formula & symmetry & case & method & theoretical band gap [eV] \\
\hline
RhNiTa & #5 & - & optPBE-vdW & 0.00 \\
Au$_2$RbPSe$_4$ & #23 & (001) face, film thickness 13.1 Å & r2SCAN+D3(BJ)-ATM & 1.70 \\